At the PET-MAD-S 1.6 (machine-learned potential) level, Ti6HfAl (P-6m2) shows a transverse speed of sound in a polycrystal of 2.796 km/s and an elastic Debye temperature of 356.3 K. According to hybrid DFT (HSE06), Sn2SiGe3 (Cm) has a transverse speed of sound in a polycrystal of 2.945 km/s and an elastic Debye temperature of 326.9 K.